Computed values

Within r2SCAN, YPd6Ga4 (space group P-6m2, no. 187) is found to have a Re(ε) at 633 nm of -4.4 and an imaginary part of the dielectric function at 633 nm of 17.

Within r2SCAN, Sc2Cu2Ge3 (space group Cmcm, no. 63) is found to have a spectral reflectance R(λ) at 450 nm of 51 %, a spectral reflectance R(λ) at 550 nm of 52 %, a spectral reflectance R(λ) at 633 nm of 50 % and a spectral reflectance R(λ) at 650 nm of 50 %.